First-principles data

Task: estimate the RPBE//rev-vdW-DF2 result for CHNH adsorbed on Al-terminated NiAl(100) (remark: the same calculation in rev-vdW-DF2 missed its lab check).
Answer: formation energy w.r.t. CH4(g) + NH3(g) + H2(g) 0.56 eV

Task: estimate the HSE06 result for fluorine substituting for oxygen in amorphous gallium zinc oxide with Ga:Zn = 1:2 (mean over 4 sites with 1 Ga + 2 Zn around the defect's anion, Fermi level at the conduction band minimum, against ½F2 and ½O2) (remark: a learned potential made the glass; not checked against measurements; some of its traps are shallow in r2SCAN, and may ionise in a larger cell).
Answer: E_f (q = -1) 0.26 eV

Q: What does HSE06 give for interstitial H near the interface of amorphous Al2O3 on ZnO(11-20) (4.2 Å into the amorphous Al2O3 from interface 2, bonded to 1 O at charge +1, bonded to 1 Al at charge -1, Fermi level at the VBM of ZnO, against H2 molecules) (remark: one site in one model; includes a wider rearrangement of the stack; not converged with the cell's size; not checked against measurements)?
A: The E_f (q = +1) is -3.70 eV.

Q: What does DD-PBE0 give for O-vacancy defect in an a-In-Sn-O film composition of In:Sn = 9:1 (atomic) (mean over sites, Fermi level at the conduction band minimum, against ½O2) (remark: a learned potential made the glass; not checked against measurements; some of its traps are shallow in r2SCAN, and may ionise in a larger cell; at some sites another trap is over 1 eV lower)?
A: The E_f (q = 0) is 3.60 eV.

Q: What does HISS give for interstitial F in amorphous In-Ga-Zn oxide (In:Ga:Zn = 2:3:1) (at a site where it rests at charge -1 as a fluoride ion, with F bonded to Ga at 1.96 Å, Zn at 2.04 Å, Fermi level at the conduction band minimum, against ½F2) (remark: a learned potential made the glass; not checked against measurements; one site in one model; includes a lasting rearrangement of the glass)?
A: The E_f (q = -1) is -3.50 eV.

Q: What does RPBE//rev-vdW-DF2 give for cyclo[CCCH2CH2CCH(O)CH2CH2] adsorbed on Ir(100) (remark: the same calculation in rev-vdW-DF2 missed its lab check)?
A: The formation energy w.r.t. H2O(g) + CH4(g) + H2(g) is 9.58 eV.

Task: estimate the r2SCAN result for a near-interface V_As in a pseudomorphic In0.5Al0.5As/In0.5Ga0.5As(001) heterostructure (2.2 Å into the In0.5Al0.5As from interface 1, at a site bonded to 2 Al + 2 In, Fermi level at the VBM of In0.5Ga0.5As, against grey As) (remark: one site in one model; the defect moves or rebonds away from this site; not converged with the cell's size; not checked against measurements).
Answer: E_f (q = -3) 5.71 eV

Q: What does HSE06 give for vacant O site near the junction of Al2O3 with the (001) surface of Si (6.7 Å into the amorphous Al2O3 from interface 2, the lower (001) face of Si against Al2O3, at a site bonded to 3 Al, Fermi level at the VBM of Si, against O2 molecules) (remark: one site in one model; not checked against measurements)?
A: The E_f (q = +1) is 5.41 eV and the E_f (q = 0) is 6.30 eV.

Q: What does rev-vdW-DF2 give for NH2 adsorbed on Ru(0001) precovered with 1.3 hfac per nm² (1.59 nm² cell, hfac: hexafluoroacetylacetonate) (remark: this method missed its lab check on clean surfaces)?
A: The ΔE_form (ref. NH3(g) and H2(g)) is -0.80 eV.

Task: estimate the r2SCAN result for an O vacancy near an interface of the Al2O3/SiO2/Si(001) stack (0.9 Å into the amorphous SiO2 from interface 4, the lower (001) face of Si against SiO2, at a site bonded to 2 Si, Fermi level at the VBM of Si, against O2 molecules) (remark: one site in one model; includes a wider rearrangement of the stack; not checked against measurements).
Answer: E_f (q = +2) 7.41 eV

Q: What does r²SCAN+rVV10//rev-vdW-DF2 give for SiN(CH2CH(CH3)(O))(CH3)2 adsorbed on Ni(111) (remark: the same calculation in rev-vdW-DF2 missed its lab check)?
A: The ΔEf (references: CH4(g), H2O(g), NH3(g), SiH4(g), H2(g)) is 2.82 eV.

Q: What does rev-vdW-DF2 give for CH3C(CH)N adsorbed on Al/Cu-terminated θ-CuAl2(101) (remark: this method missed its lab check; the surface itself rearranges)?
A: The formation energy w.r.t. CH4(g) + NH3(g) + H2(g) is 2.57 eV.